Calculated properties

With DFT-r2SCAN, we obtain for orthorhombic Sr2TmNbO6 (Imm2, No. 44) (remark: has imaginary modes; without LO-TO splitting) a top zone-centre optical mode of 858 cm⁻¹.